DFT results

Calculations on the reaction C2H5* → H* + C2H4(g) (β-hydride elimination; the group's β H atom goes to the Si atom that bore the alkyl) at the two atoms of one dimer (Si-C2H5 and Si-H) on otherwise H-terminated Si(001)-(2×1) (periodic surface cell, 2.36 nm²) with HSE06-D3(BJ)//r²SCAN+rVV10 (remark: not checked against measurements) yield an activation barrier of 3.64 eV and a reverse reaction barrier relative to the adsorbed product state of 2.07 eV.

With rev-vdW-DF2//r²SCAN+rVV10, we obtain for the reaction O-SiH(NMe2)2* + O3 → O-Si(NMe2)2(OOOH)* (oxidant's insertion; following O-H* + SiH(NMe2)3 → O-SiH(NMe2)2* + HNMe2; the grafted Si is bonded to one O of the surface) on α-cristobalite SiO2(101) with 4.9 single silanols per nm² (1.63 nm² cell) (remark: not checked against measurements; one determinant describes ozone poorly) a barrier height referenced to the adsorbed state of 0.48 eV, an energy of the transition state above the separated reactants of -0.13 eV and a reverse activation energy of 3.26 eV.

With r²SCAN+rVV10, we obtain for the etch step (*Ge)(*GeH)(*Si)Si(OH) + HF(g) + H2O(g) → (*GeH)(*Si)SiF(OH) + *GeH + H2O(g) (HF breaking the Si-Ge back bond, with H2O as the proton's relay) on (OH + H)/Si0.5Ge0.5(100) (one Si–OH and one Ge–H per dimer, alternate sides of the row) (central Si, starting bonds to O/Si/Ge/Ge = 1.66/2.36/2.39/2.47 Å, dissociation of the 2.39 Å bond, 1.22 nm² per cell) (remark: this method missed its lab check on barriers; one random arrangement of the alloy) an E_act (adsorbed reactants → TS) of 1.86 eV, a ΔETS vs. isolated reactants of 0.59 eV and an activation energy of the reverse reaction starting from the adsorbed products of 1.84 eV.

With optB88-vdW//r²SCAN+rVV10, we obtain for the reaction Et2S → C2H5S* + C2H5* (Et2S = diethyl sulfide) on bare Ru(0001) surface (simulation cell cross-section 1.01 nm²) (remark: r2SCAN+rVV10 missed its lab check on barriers; a lower path may exist) a surface reaction barrier starting from the adsorbed state of 0.89 eV and a saddle-point energy relative to the isolated reactants of -1.17 eV.

Calculations on the reaction Si-N + H2S → Si-SH + H-N of one molecule with one Si-N bond in Si3N4 glass (one bond selected for low ETS, r = 1.82 Å, CN(attacked Si) = 4 N, CN(leaving N) = 3 Si, θ(Si–N–Si) = 90° and 134° relative to the bond) with r²SCAN+rVV10 (remark: barely checked against measurements; a learned potential made the glass; other bonds change too; probably about 0.2 eV too low, to judge by coupled cluster on molecules; the highest of 2 saddles; the molecule is no longer intact at the start) yield an ETS − E(lowest state of the molecule beside the bond) of 0.42 eV.

Calculations on the reaction NH2* + BuSH → SBu* + NH3 (BuSH = butanethiol) on aminated monoclinic HfO2(001) surface with 3.8 NH2 and 3.8 OH groups per nm² (all in bridging sites) (simulation cell cross-section 1.06 nm²) with ωB97M-V//r²SCAN+rVV10 (remark: r2SCAN+rVV10 missed its lab check on barriers; the slab has a lower form) yield a surface reaction barrier starting from the adsorbed state of 0.69 eV and a saddle-point energy relative to the isolated reactants of -0.22 eV.

With HSE06-D3(BJ)//r²SCAN+rVV10, we obtain for the reaction H* + H* → H2(g) (recombinative desorption) at neighbouring atoms of two dimers in one row (Si-H and Si-H) on otherwise clean Si(001)-2×1 with one Sn atom occupying the closest equivalent top site that is not bonded to the site (periodic surface cell, 2.36 nm²) (remark: r2SCAN+rVV10 missed its lab check on barriers; a bare dimer is flat rather than buckled in some state) an activation barrier of 2.22 eV and a reverse reaction barrier relative to the adsorbed product state of 0.12 eV.

With r²SCAN+rVV10, we obtain for the etch step (*Ge)2(*GeH)GeH + HF(g) → (*Ge)2(*GeH)GeF + H2(g) (HF replacing H) on Ge(100)(2×1) with two H atoms per dimer (one on each Ge) (supercell cross-section 1.28 nm²) (remark: this method missed its lab check on barriers) an E_act (adsorbed reactants → TS) of 1.44 eV, a ΔETS vs. isolated reactants of 1.20 eV and an activation energy of the reverse reaction starting from the adsorbed products of 1.63 eV.

With optB88-vdW//r²SCAN+rVV10, we obtain for the reaction Si(nPr)Cl3 → SiC3H7Cl2* + Cl* (Si(nPr)Cl3 = trichloro(propyl)silane) on clean (100) surface of TiN (simulation cell cross-section 1.16 nm²) (remark: r2SCAN+rVV10 missed its lab check on barriers; its electronic state is in doubt) a surface reaction barrier starting from the adsorbed state of 1.25 eV and a saddle-point energy relative to the isolated reactants of -0.56 eV.

With rev-vdW-DF2//r²SCAN+rVV10, we obtain for the reaction Ru(EtCp)(NC4H4) → C11H12NRu* + H* (by C-H scission; Ru(EtCp)(NC4H4) = (ethylcyclopentadienyl)(pyrrolyl)ruthenium) on bare Cu(111) (0.88 nm² cell) (remark: r2SCAN+rVV10 missed its lab check on barriers; a lower, reacted state exists; crowded by its periodic images) a surface reaction barrier starting from the adsorbed state of 1.82 eV.

Calculations on the reaction C3H8(g) → CH(CH3)2* + H* (dissociative adsorption; CH(CH3)2 goes to the Si atom and H to the C atom) at an atom of a step's edge and a top atom bonded to it (bare C and bare Si) on bilayer-stepped 4H-SiC(0001), otherwise H-saturated (periodic surface cell, 2.62 nm²) with ωB97M-V//r²SCAN+rVV10 (remark: r2SCAN+rVV10 missed its lab check on barriers) yield a barrier height referenced to the adsorbed state of 1.27 eV, an energy of the transition state above the separated reactants of 0.82 eV, a reverse activation energy of 3.69 eV and an overall energy barrier (largest rise from any state to a later one) of 1.27 eV.